First-principles data

InGa₅Al₂Se₈ (space group P3m1) was studied in LDA, where its atomic volume equals 24 Å^3/atom.